Computed values

formula	space group	functional	remark	ΔH$_{mix}$ relative to AlTe (P$\bar{3}$m1) and AlS (P$\bar{3}$m1) [meV/atom]
Al2TeS	C2/m	LDA (VWN)	doubtful: it includes the strain energy of another functional's geometry	34.76